Calculated properties

With PET-OMAD-S (machine-learned potential), we obtain for Br2CdClCs [P4/mmm, tetragonal] (remark: doubtful: the cell and its end members may not have kept one structure) an energy relative to the composition-weighted average of CsCdCl3 and CsCdBr3 in their Pm-3m forms of 4.144 meV/atom.